Q: What does r2SCAN give for monoclinic CaK$_{2}$Br$_{4}$ in C2/m, No. 12 (remark: doubtful)?
A: The harmonic mean of the directional hole effective masses is 1.437 m_0.

Q: What does r²SCAN+SOC give for orthorhombic AlK$_{3}$P$_{2}$ in Ibam, No. 72?
A: The electron effective mass m* is 0.25 m_0.

Q: What does PBEsol give for monoclinic ZnHgCdBeS$_{4}$ in Pm, No. 6?
A: The K$_{0}$ is 72 GPa.

Task: estimate the HSE06 result for orthorhombic Cu$_{2}$SiSe$_{3}$ in Imm2, No. 44 (remark: doubtful).
Answer: theoretical band-gap energy 0.62 eV

Q: What does evGW0@PBEsol give for tetragonal Ga$_{2}$ZnSiN$_{4}$ in I$\bar{4}$2m, No. 121?
A: The theoretical band-gap energy is 4.21 eV.

Task: estimate the SCAN result for cubic Rb$_{2}$CsAs in Fm$\bar{3}$m, No. 225.
Answer: cell volume per atom 38.9 A^3/atom

Q: What does MS0 give for monoclinic MoAs$_{2}$ in C2/m, No. 12 (started as C2/m)?
A: The mean density of states in a window of roughly ±0.2 eV centred on E$_{F}$ is 0.317 states/eV per atom.

Q: What does PBEsol give for Zr2AlSiGe in Imm2?
A: The ΔH$_{f}$ is -0.77 eV per atom.

Task: estimate the r2SCAN result for rhombohedral ScCaTeSe in R3m, No. 160.
Answer: ρ$_{ph}$(300 K) in the ab plane 38.58 μΩ cm, ρ$_{ph}$(300 K) along c 63.88 μΩ cm, electron-phonon coupling parameter 0.394 and conduction-electron mean free path at 300 K 4.632 nm

Q: What does HSE06+D3(BJ) give for monoclinic AlInSe$_{2}$Te in Cm, No. 8 (-0.8% biaxial strain in the (001) plane)?
A: The cell volume per atom is 24.3 A^3/atom.

Q: What does PBEsol+SOC give for cubic ZnIrTiY in F$\bar{4}$3m, No. 216?
A: The ΔH$_{f}$ is -0.41 eV per atom.

Q: What does PBEsol give for rhombohedral BaSe in R3m, No. 160?
A: The theoretical band-gap energy is 1.86 eV.
When BaSe (NaCl type, Fm-3m) is measured, the band gap is 3.42 eV (single crystal, 2 K, indirect, X conduction band to Gamma valence band).

Q: What does r2SCAN give for hexagonal BaBr$_{2}$ (-1.5% uniaxial strain along [1-100])?
A: The lowest optical-branch frequency at the BZ center (negative for an imaginary mode) is 37.40 1/cm, the relative permittivity ε$_{r}$ (electronic contribution, averaged over directions) is 3.462 and the direction-averaged n(0) is 1.861.
In experiments on unstrained BaBr2 (Pnma), the refractive index is 1.75 (single value).

Q: What does PBEsol give for hexagonal CdPd$_{2}$Y in P6$_{3}$/mmc, No. 194 (at 9 GPa)?
A: The lowest optical-branch frequency at the BZ center (negative for an imaginary mode) is 61.25 1/cm.

Task: estimate the HSE06 result for tetragonal Sc$_{2}$As in P4/nmm, No. 129.
Answer: K$_{0}$ 91 GPa

Task: estimate the PBEsol result for tetragonal Ca$_{2}$SrBaAs$_{2}$O in I4mm, No. 107.
Answer: Θ$_{D}$ (elastic) 319.2 K